## AlRh5 (No. 65)
vdW-DF3-opt1 results
density of states within about 0.4 eV of the Fermi level: 1.149 states/eV per atom

## PdAuSn8 (P2/c)
MS2 results
density of states within about 0.4 eV of the Fermi level: 0.400 states/eV per atom

## ZnFe4Ta (No. 216)
DFT (PBEsol) results
density of states within about 0.4 eV of the Fermi level: 0.808 states/eV per atom
spin polarisation near the Fermi level: -8.68 %
largest spin moment on one atom: 1.571 μB

## Rh14FeMo (No. 123), Ag(Rh) (site 2 of 5), 1 out of 28
r2SCAN+rVV10 results
density of states within about 0.4 eV of the Fermi level: 1.022 states/eV per atom
spin polarisation near the Fermi level: 1.05 %
net spin moment of the cell: 6.918 μB
largest spin moment on one atom: 3.409 μB